Simulation summary

With r2SCAN+rVV10, we obtain for cubic perovskite lanthanum cobalt oxide (remark: doubtful) a maximum spin magnetic moment on a single atom of 1.552 Bohr magnetons.